First-principles data

1. Mo [Im-3m], free-standing 2.9 nm thick (110) film, 13 atomic layers, with 7.1 N atoms/nm² adsorbed in an ordered layer on the top face, 300 K, current along [1-1-1], by projection on atomic spheres: r2SCAN ballistic conductance projected onto the N adsorbate, normalized to the total 0.7 %, fraction of the ballistic conductance carried by layer 1 from the top 9.1 %, fraction of the ballistic conductance carried by layer 2 from the top 6.0 %, fraction of the ballistic conductance carried by layer 3 from the top 6.1 %, fraction of the ballistic conductance carried by layer 4 from the top 6.8 %, fraction of the ballistic conductance carried by layer 5 from the top 7.2 %